DFT results

Task: estimate the r2SCAN+rVV10 result for P4/mbm Mo3B2(110) on Fm-3m MgO(100), fit 2.
Answer: smallest cross-interface atomic separation 2.25 Å and interface dipole 2.63 eV

Task: estimate the r2SCAN+rVV10 result for Pm-3m TbHg(110) on Fdd2 Ba3P4(100).
Answer: smallest cross-interface atomic separation 2.59 Å and interface dipole 0.435 eV

Task: estimate the r2SCAN+rVV10 result for P63/mmc Pm(0001) on R-3m MgAl2Se4(0001).
Answer: smallest cross-interface atomic separation 2.83 Å and interface dipole -0.185 eV

Q: What does r2SCAN+rVV10 give for Fm-3m Au(111) on F-43m ZnTe(111)A, fit 4?
A: The smallest cross-interface atomic separation is 2.72 Å and the interface dipole is 0.918 eV.

Q: What does r2SCAN+rVV10 give for Fm-3m Au(100) on Pbam PbZrO3(001)?
A: The smallest cross-interface atomic separation is 2.28 Å and the interface dipole is 1.30 eV.

Q: What does r2SCAN+rVV10 give for P63/mmc PtSn(10-11) on P63/mmc BN(0001)?
A: The smallest cross-interface atomic separation is 2.52 Å and the interface dipole is 1.03 eV.

Task: estimate the r2SCAN+rVV10 result for hexagonal Nb5N6(0001)/cubic CdTe(111)B.
Answer: smallest cross-interface atomic separation 2.32 Å and interface dipole -0.196 eV

Task: estimate the r2SCAN+rVV10 result for Heusler Co2FeSi(111)/cubic CdF2(111).
Answer: smallest cross-interface atomic separation 1.97 Å and interface dipole -0.624 eV

Task: estimate the r2SCAN+rVV10 result for fcc Ag(100)/zinc-blende BeTe(100), lattice match 2.
Answer: smallest cross-interface atomic separation 2.52 Å and interface dipole -1.09 eV

Q: What does r2SCAN+rVV10 give for cubic TaN(100)/tetragonal BiOCl(001)?
A: The smallest cross-interface atomic separation is 2.79 Å and the interface dipole is -1.28 eV.

Q: What does r2SCAN+rVV10 give for orthorhombic CoB(001)/orthorhombic Zn2SnO4(011) [spinel (111)], lattice match 2?
A: The smallest cross-interface atomic separation is 1.34 Å and the interface dipole is -0.988 eV.

Q: What does r2SCAN+rVV10 give for Fm-3m Pt(111) on Fm-3m NaBr(100), fit 2?
A: The smallest cross-interface atomic separation is 2.75 Å and the interface dipole is 1.66 eV.

Task: estimate the r2SCAN+rVV10 result for bcc K(111)/cubic CdF2(111).
Answer: smallest cross-interface atomic separation 2.56 Å and interface dipole -2.02 eV

Q: What does r2SCAN+rVV10 give for hexagonal Ti(10-10)/tetragonal LaOCl(001)?
A: The smallest cross-interface atomic separation is 2.34 Å and the interface dipole is 0.534 eV.

Q: What does r2SCAN+rVV10 give for cubic TiW(110) [bcc (110)]/c-BN(110)?
A: The smallest cross-interface atomic separation is 1.97 Å and the interface dipole is -0.639 eV.

Q: What does r2SCAN+rVV10 give for Cmcm YGe(001) on P63mc AlN(10-10)?
A: The smallest cross-interface atomic separation is 2.25 Å and the interface dipole is -0.452 eV.

Q: What does r2SCAN+rVV10 give for C49 ZrSi2(021)/cubic ZnS(110)?
A: The smallest cross-interface atomic separation is 2.20 Å and the interface dipole is 0.659 eV.

Q: What does r2SCAN+rVV10 give for body-centered tetragonal In(101)/tetragonal SrS2(112)?
A: The smallest cross-interface atomic separation is 2.72 Å and the interface dipole is 0.714 eV.

Q: What does r2SCAN+rVV10 give for cubic BaF2(110)/cuprite Cu2O(110)?
A: The smallest cross-interface atomic separation is 2.08 Å.

Q: What does r2SCAN+rVV10 give for cubic RuAl(100)/rock-salt MgO(100)?
A: The smallest cross-interface atomic separation is 2.22 Å and the interface dipole is 1.43 eV.

Q: What does r2SCAN+rVV10 give for Fm-3m Au(100) on Cmce LaOS(201)?
A: The smallest cross-interface atomic separation is 2.19 Å and the interface dipole is 1.48 eV.

Task: estimate the r2SCAN+rVV10 result for orthorhombic Mo2C(010)/rhombohedral B6P(10-11).
Answer: smallest cross-interface atomic separation 1.63 Å and interface dipole -1.36 eV

Q: What does r2SCAN+rVV10 give for fcc Pt(111)/rhombohedral Ga2O3(01-12), lattice match 2?
A: The smallest cross-interface atomic separation is 2.12 Å and the interface dipole is 0.676 eV.

Task: estimate the r2SCAN+rVV10 result for orthorhombic ScSi(010)/orthorhombic BaTiO3(010).
Answer: smallest cross-interface atomic separation 1.96 Å and interface dipole -0.910 eV

Task: estimate the r2SCAN+rVV10 result for P6/mmm YGa2(10-11) on P63mc AlN(10-10).
Answer: smallest cross-interface atomic separation 2.01 Å and interface dipole 0.337 eV

Task: estimate the r2SCAN+rVV10 result for hexagonal Ta2GaC(0001)/cubic SrO(100).
Answer: smallest cross-interface atomic separation 2.09 Å and interface dipole 4.62 eV

Q: What does r2SCAN+rVV10 give for monoclinic Pd5B2(11-1)/cubic BaSnO3(110)?
A: The smallest cross-interface atomic separation is 1.31 Å and the interface dipole is 0.163 eV.

Q: What does r2SCAN+rVV10 give for P-6m2 MoC(11-20) on P42/mnm SnO2(101), fit 2?
A: The smallest cross-interface atomic separation is 1.34 Å and the interface dipole is -1.36 eV.

Task: estimate the r2SCAN+rVV10 result for cubic BaMoO3(100)/rock-salt MgO(100).
Answer: smallest cross-interface atomic separation 2.13 Å and interface dipole 0.537 eV

Q: What does r2SCAN+rVV10 give for tetragonal TaAs(101)/cubic Li3Sb(110), lattice match 3?
A: The smallest cross-interface atomic separation is 2.42 Å and the interface dipole is 1.16 eV.

Q: What does r2SCAN+rVV10 give for P-3m1 Ta2C(01-11) on P63mc InN(11-20)?
A: The smallest cross-interface atomic separation is 1.97 Å and the interface dipole is 0.0247 eV.

Q: What does r2SCAN+rVV10 give for tetragonal LaOBr(001)/cubic Si(100)?
A: The smallest cross-interface atomic separation is 2.57 Å and the interface dipole is -0.503 eV.